According to DFT (r2SCAN), Mn3Cr3P2 (C2) has a cell volume per atom of 13.3 Å^3/atom.